DFT results

Task: estimate the r2SCAN result for Ag₆GeO₄(SO₄) (I4₁/amd, #141).
Answer: width of the hyperbolic energy window 0.00 eV, C* 3, L* colour parameter 51, a* value 0.00, b* value -3 and solar absorptivity of a planar surface 82 %

Task: estimate the r2SCAN result for BaY₃Te₄ (P6₃mc, #186).
Answer: width of the hyperbolic energy window 0.00 eV, C* 24, L* colour parameter 42, a* value 23, b* value -7 and plasma energy (minimum over polarisation directions) 2.34 eV

Task: estimate the r2SCAN+rVV10 result for SnBi₈Se (I4, #79).
Answer: width of the hyperbolic energy window 0.49 eV, C* 1, L* colour parameter 92, a* value 0.00, b* value 1 and solar absorptivity of a planar surface 21 %

Q: What does r2SCAN give for Ca₄IrIn (C2/c, #15)?
A: The width of the hyperbolic energy window is 0.00 eV, the C* is 11, the L* colour parameter is 78, the a* value is 2, the b* value is 11 and the plasma energy (minimum over polarisation directions) is 2.10 eV.